| crystal | system | method | result |
|---|---|---|---|
| first transition state in the aqueous cleavage of the Ti-O bond of Ti(OH)3-OTi(OH)3 (a cluster model of TiO2) by acetic acid | 3 further explicit waters, etchant at 1 mol/L, a path on which the metal first binds the new group; at this point: Ti-O forms | ωB97M-V/SMD//B3LYP-D4 | Wiberg bond index (WBI) for the Ti-O bond to the departing group 0.60; IAO charge on the central Ti atom 1.48 e; IAO partial charge of the leaving oxygen atom -0.69 e; Wiberg bond order of the Ti–O bond being formed 0.16 |
| the first transition state in the aqueous cleavage of the Ti-O bond of Ti(OH)F2-OTi(OH)3 (a cluster model of TiO2) by HF2⁻ | 3 further explicit waters, etchant at 1 mol/L, a path on which the metal first binds the new group; at this point: Ti-F forms and H transfer | ωB97M-V/SMD//B3LYP-D4 | Wiberg bond index (WBI) for the Ti-O bond to the departing group 1.13; IAO charge on the central Ti atom 1.54 e; IAO partial charge of the leaving oxygen atom -0.75 e; Wiberg bond order of the Ti–F bond being formed 0.05 |